| Crystal | Space group | System | Method | Seebeck coefficient at 900 K and a carrier concentration of 1e+18 cm⁻³ [μV K⁻¹] | Seebeck coefficient at 900 K and a carrier concentration of 1e+19 cm⁻³ [μV K⁻¹] | Seebeck coefficient at 900 K and a carrier concentration of 1e+20 cm⁻³ [μV K⁻¹] | Seebeck coefficient at 900 K and a carrier concentration of 1e+21 cm⁻³ [μV K⁻¹] |
|---|---|---|---|---|---|---|---|
| BeSe | No. 136 | negative charge carriers (e⁻) | HSE06 + spin-orbit coupling | -595 | -397 | -209 | -92 |